Simulation summary

| formula | space group | system | method | result |
|---|---|---|---|---|
| Ca$_5$LuGe$_3$ | Imm2, no. 44 | - | DFT-PBEsol | magnetization M 0.00 Bohr magnetons per atom |
| Zr12Sn2TaMoO32 | Fmm2 | - | DFT-HSE06 | calculated band-gap energy 2.36 eV |
| Sr$_5$La$_2$Pd$_{17}$ | P3m1, no. 156 | - | DFT-r2SCAN | bulk modulus B 104 GPa |
| MoB$_2$O$_6$ | P2/c, no. 13 | - | DFT-r2SCAN | average volume per atom 11.6 A^3/atom |
| K$_2$Cu$_2$Pt$_3$S$_8$ | C2/m, no. 12 | - | DFT-r2SCAN | shear modulus G 24 GPa; E 63 GPa |
| Fe5Pt4 | C2/m | - | DFT-r2SCAN | maximum on-site magnetic moment 3.20 Bohr magnetons; saturation magnetization 1.55 T; magnitude of the spin polarisation of the Fermi-level density of states 53 %; ferromagnetic stabilization energy relative to the lowest competing magnetic order 26 meV per magnetic atom |
| Ce2ZrO6 | P21/m | - | DFT-r2SCAN | average volume per atom 12.7 A^3/atom |
| Co$_5$Au$_2$Al$_6$ | I4/mmm, no. 139 | - | DFT-r2SCAN | average volume per atom 12.6 A^3/atom |
| LaHfTaO$_6$ | Pna2$_1$, no. 33 | - | DFT-HSE06 | calculated band-gap energy 5.76 eV |
| cubic potassium bismuthate | Pn-3, no. 201 | - | BEEF-vdW | magnetization M 0.00 Bohr magnetons per atom |
| Cs$_2$MgS$_3$ | P-1, no. 2 | - | DFT-PBEsol | average volume per atom 31.8 A^3/atom |
| La3Ni4 | R-3 | (3-1-21) surface, no spin | DFT-r2SCAN | surface energy σ 0.83 J m-2 |
| Cs$_2$Zr$_7$Ta$_2$C$_6$Bi$_4$ | P-3, no. 147 | - | DFT-r2SCAN | formation energy from the elements -0.76 eV atom⁻¹ |
| Ni$_{23}$Ge$_6$Se$_4$ | C222, no. 21 | - | r2SCAN+rVV10 | formation energy from the elements -0.24 eV atom⁻¹ |
| KTa$_2$Mo$_2$Si$_8$N$_{16}$ | Amm2, no. 38 | - | DFT-r2SCAN | bulk modulus B 98 GPa |
| Ag$_2$TaNiSe$_4$ | P-42m, no. 111 | - | DFT-r2SCAN | average volume per atom 27.1 A^3/atom |